At the r2SCAN+rVV10 level, the reaction Si-H* + Si2H6 → Si-SiH3* + SiH4 (ligand exchange on a hydrogen-ended surface) on H-saturated Si(100)-2×1 (two H per dimer, one on each Si) (1.18 nm² supercell) (remark: not checked against measurements) shows an adsorption energy E_ads of the reactant (negative = exothermic) of -0.36 eV, a ΔE_rxn (separated reactants → separated products) of -0.30 eV, a reaction energy ΔEr before product desorption, referenced to the separated reactants of -0.46 eV and a desorption energy of the gas-phase product of 0.16 eV.

According to rev-vdW-DF2//r2SCAN+rVV10, the reaction O-Zr(C5H5)(NMe2)2* + O3 → O-Zr(NMe2)2(C5H5O3)* (oxidant's insertion; following O-H* + ZrCp(NMe2)3 → O-Zr(C5H5)(NMe2)2* + HNMe2; the grafted Zr is bonded to one O of the surface) on α-cristobalite SiO2(101) with 4.9 single silanols per nm² (1.63 nm² cell) (remark: not checked against measurements; an electron probably moves on adsorption; the surface has already gained unpaired spins) has an E_ads before reaction (negative = bound) of -0.70 eV.